Calculated properties

| Formula | System | Functional | Remark | Result |
|---|---|---|---|---|
| sublimation 1/2 Mg2(tBu)4(s) → MgC8H18(g) | P21/c molecular crystal with 4 formula units in the primitive unit cell | PBE0-D4//rev-vdW-DF2 | the same calculation in rev-vdW-DF2 missed its lab check on differences between like compounds | static sublimation energy (no vibrations) 110.6 kJ/mol; sublimation enthalpy at 298 K (estimated as the static energy minus 2RT) 105.7 kJ/mol |
| solid Zr(iPr-amd)2Cl2 | P21/c molecular crystal with 8 formula units in the primitive unit cell | r2SCAN+rVV10//rev-vdW-DF2 | the same calculation in rev-vdW-DF2 missed its lab check on differences between like compounds | static sublimation energy (no vibrations) 143.6 kJ/mol; sublimation enthalpy at 298 K (estimated as the static energy minus 2RT) 138.6 kJ/mol |
| solid C4HF10Sb (SMILES FC(F)(F)[C](F)(F)[SbH][C](F)(F)C(F)(F)F) | molecular crystal, space group P21/c, 4 formula units per primitive cell, an ordered model of a disordered crystal | rev-vdW-DF2 | this method missed its lab check on differences between like compounds; this functional's sublimation energies depend on the pseudopotentials | static sublimation energy (no vibrations) 62.8 kJ/mol; sublimation enthalpy at 298 K 58.1 kJ/mol; energy to separate the crystal into unrelaxed molecules 64.0 kJ/mol; energy change of a free molecule on relaxing from its shape in the crystal -1.2 kJ/mol |
| solid Ni(tBu-dad)2 | molecular crystal, space group P21/c | r2SCAN+rVV10//rev-vdW-DF2 | the same calculation in rev-vdW-DF2 missed its lab check on differences between like compounds | static sublimation energy (no vibrations) 132.5 kJ/mol; sublimation enthalpy at 298 K 129.7 kJ/mol |
| solid Tm(C17H29)2(BH4) (C17H29 has SMILES CC(C)(C)c1cc(C(C)(C)C)[c-](C(C)(C)C)c1) | molecular crystal, space group C2/c, 2 formula units per primitive cell | r2SCAN+rVV10//rev-vdW-DF2 | the same calculation in rev-vdW-DF2 missed its lab check on differences between like compounds | static sublimation energy (no vibrations) 165.5 kJ/mol; sublimation enthalpy at 298 K (estimated as the static energy minus 2RT) 160.5 kJ/mol |
| solid Pd(C11H21N2)(allyl) (C11H21N2 has SMILES CC(=CC(C)=NC(C)C)[N-]C(C)C) | P21/c molecular crystal with 4 formula units in the primitive unit cell | PBE0-D4//rev-vdW-DF2 | the same calculation in rev-vdW-DF2 missed its lab check on differences between like compounds | static sublimation energy (no vibrations) 103.4 kJ/mol; sublimation enthalpy at 298 K (estimated as the static energy minus 2RT) 98.4 kJ/mol; D4 dispersion part of the static sublimation energy 116.2 kJ/mol |
| solid Lu(C8H17N2)3 (C8H17N2 has SMILES CC[N-]C(C)=NC(C)(C)C) | molecular crystal, space group P21/c, 4 formula units per primitive cell, hypothetical packing copied from the Gd analogue | PBE0-D4//rev-vdW-DF2 | the same calculation in rev-vdW-DF2 missed its lab check on differences between like compounds | static sublimation energy (no vibrations) 118.3 kJ/mol; sublimation enthalpy at 298 K (estimated as the static energy minus 2RT) 113.4 kJ/mol; D4 dispersion part of the static sublimation energy 150.3 kJ/mol |
| transfer of 2 BiBr3 units from the solid to the gas phase as Bi2Br6 | layer lattice, sp. gr. C2/m, primitive-cell Z = 2 | rev-vdW-DF2 | this method missed its lab check on differences between like compounds; this functional's sublimation energies depend on the pseudopotentials | static sublimation energy (no vibrations) 220.1 kJ/mol; sublimation enthalpy at 298 K 215.4 kJ/mol |
| solid C8H20O2Si (SMILES CC(C)(C)[Si](O)(O)C(C)(C)C) | C2/c molecular crystal with 8 formula units in the primitive unit cell | r2SCAN-D4//rev-vdW-DF2 | the same calculation in rev-vdW-DF2 missed its lab check on differences between like compounds | static sublimation energy (no vibrations) 108.5 kJ/mol; sublimation enthalpy at 298 K (estimated as the static energy minus 2RT) 103.6 kJ/mol; D4 dispersion part of the static sublimation energy 46.7 kJ/mol |
| sublimation Na4(C8H6F6NO)4(s) → Na4(C8H6F6NO)4(g) (C8H6F6NO has SMILES C=CCN=C(C=C([O-])C(F)(F)F)C(F)(F)F) | disordered molecular crystal modeled as ordered, space group P21/c, 4 formula units in the primitive cell | PBE0-D4//rev-vdW-DF2 | the same calculation in rev-vdW-DF2 missed its lab check on differences between like compounds | static sublimation energy (no vibrations) 141.3 kJ/mol; sublimation enthalpy at 298 K (estimated as the static energy minus 2RT) 136.4 kJ/mol; D4 dispersion part of the static sublimation energy 181.1 kJ/mol |
| sublimation Zn2(C7H21N2SSi2)2(Me)2(s) → Zn2(C7H21N2SSi2)2(Me)2(g) (C7H21N2SSi2 has SMILES C[S+]([N-][Si](C)(C)C)[N-][Si](C)(C)C) | P21/c molecular crystal with 4 formula units in the primitive unit cell | r2SCAN+rVV10//rev-vdW-DF2 | the same calculation in rev-vdW-DF2 missed its lab check on differences between like compounds | static sublimation energy (no vibrations) 135.9 kJ/mol; sublimation enthalpy at 298 K (estimated as the static energy minus 2RT) 130.9 kJ/mol |
| solid C12H28GeN2S2Se (SMILES CN(C)CC(C)(C)[S][Ge]1([Se-])[S]C(C)(C)C[N+]1(C)C) | P21/c molecular crystal with 4 formula units in the primitive unit cell | PBE0-D4//rev-vdW-DF2 | the same calculation in rev-vdW-DF2 missed its lab check on differences between like compounds | static sublimation energy (no vibrations) 123.7 kJ/mol; sublimation enthalpy at 298 K (estimated as the static energy minus 2RT) 118.7 kJ/mol; D4 dispersion part of the static sublimation energy 120.7 kJ/mol |
| solid Co(C12H12) (C12H12 has SMILES c1c[cH-]c(CCc2ccc[cH-]2)c1) | P-3c1 molecular crystal with 18 formula units in the primitive unit cell | rev-vdW-DF2 | this method missed its lab check on differences between like compounds; this functional's sublimation energies depend on the pseudopotentials | static sublimation energy (no vibrations) 97.2 kJ/mol; sublimation enthalpy at 298 K (estimated as the static energy minus 2RT) 92.3 kJ/mol; energy to separate the crystal into unrelaxed molecules 98.3 kJ/mol; energy change of a free molecule on relaxing from its shape in the crystal -1.0 kJ/mol |
| solid Ru(C17H29)(C13H19) (C17H29 has SMILES CC(C)(C)c1cc(C(C)(C)C)[c-](C(C)(C)C)c1, C13H19 has SMILES C=C(C)[CH-]C1=CCC2CC1C2(C)C) | molecular crystal, P212121 symmetry, 4 formula units per primitive cell, putative structure isotypic with the Fe analogue | r2SCAN+rVV10//rev-vdW-DF2 | the same calculation in rev-vdW-DF2 missed its lab check on differences between like compounds | static sublimation energy (no vibrations) 144.8 kJ/mol; sublimation enthalpy at 298 K (estimated as the static energy minus 2RT) 139.8 kJ/mol |
| solid Ga(thd)3 | disordered molecular solid treated as ordered, C2/c symmetry, primitive cell of 4 formula units, packing assumed from the corresponding scandium compound | PBE0-D4//rev-vdW-DF2 | the same calculation in rev-vdW-DF2 missed its lab check on differences between like compounds | static sublimation energy (no vibrations) 125.1 kJ/mol; sublimation enthalpy at 298 K (estimated as the static energy minus 2RT) 120.1 kJ/mol; D4 dispersion part of the static sublimation energy 161.1 kJ/mol |
| solid Co(C7H9N)2(hfac)2 (C7H9N has SMILES CCc1ccncc1) | molecular crystal, space group P21/c, 2 formula units per primitive cell, an ordered model of a disordered crystal | PBE0-D4//rev-vdW-DF2 | the same calculation in rev-vdW-DF2 missed its lab check on differences between like compounds | static sublimation energy (no vibrations) 143.0 kJ/mol; sublimation enthalpy at 298 K (estimated as the static energy minus 2RT) 138.1 kJ/mol; D4 dispersion part of the static sublimation energy 162.0 kJ/mol |
| solid Cr(C8H11N)(CO)3 (C8H11N has SMILES CN(C)c1ccccc1) | molecular crystal, space group P-1, 4 formula units per primitive cell | rev-vdW-DF2 | this method missed its lab check on differences between like compounds; this functional's sublimation energies depend on the pseudopotentials | static sublimation energy (no vibrations) 122.4 kJ/mol; sublimation enthalpy at 298 K 116.2 kJ/mol; energy to separate the crystal into unrelaxed molecules 127.5 kJ/mol; energy change of a free molecule on relaxing from its shape in the crystal -5.0 kJ/mol |
| sublimation 1/2 Ca2(C9H21N2O)2(hmds)2(s) → CaC15H39N3OSi2(g) (C9H21N2O has SMILES CCC([O-])(CN(C)C)CN(C)C) | molecular crystal, space group Pbca, 4 formula units per primitive cell, hypothetical packing copied from the Sr analogue | r2SCAN-D4//rev-vdW-DF2 | the same calculation in rev-vdW-DF2 missed its lab check on differences between like compounds | static sublimation energy (no vibrations) 203.1 kJ/mol; sublimation enthalpy at 298 K (estimated as the static energy minus 2RT) 198.2 kJ/mol |
| the sublimation Ti2(C7H12N3)4(NtBu)2(s) → Ti2(C7H12N3)4(NtBu)2(g) (C7H12N3 has SMILES C1CN=C2[N-]CCCN2C1) | molecular crystal, space group Pbca, 4 formula units per primitive cell | r2SCAN-D4//rev-vdW-DF2 | the same calculation in rev-vdW-DF2 missed its lab check on differences between like compounds | static sublimation energy (no vibrations) 198.5 kJ/mol; sublimation enthalpy at 298 K (estimated as the static energy minus 2RT) 193.5 kJ/mol; D4 dispersion part of the static sublimation energy 138.8 kJ/mol |
| solid Ba(C11H14F6NO3)2 (C11H14F6NO3 has SMILES CCOCCOCCN=C(C=C([O-])C(F)(F)F)C(F)(F)F) | molecular crystal, space group P21, 4 formula units per primitive cell | r2SCAN-D4//rev-vdW-DF2 | the same calculation in rev-vdW-DF2 missed its lab check on differences between like compounds | static sublimation energy (no vibrations) 173.0 kJ/mol; sublimation enthalpy at 298 K (estimated as the static energy minus 2RT) 168.0 kJ/mol; D4 dispersion part of the static sublimation energy 100.6 kJ/mol |